First-principles data

Within r2SCAN meta-GGA, an In atom (bonded to 5 O; to 6 O without the defect; 2.66 Å from the defect) at an O vacancy (charge 0; the missing O was bonded to 3 In and 1 Zn; nearest metals In at 1.8 Å, In at 2.0 Å, Zn at 2.5 Å, In at 2.7 Å and In at 3.5 Å) in non-crystalline In-Zn oxide of metal composition In:Zn = 1:3 (remark: such values missed their lab check, which had only other elements; a learned potential made the glass; it may ionize in a larger cell) is found to have a ¹¹⁵In quadrupole coupling C_Q (eQV_zz/h) of 213 MHz and a quadrupole asymmetry parameter η of 0.75.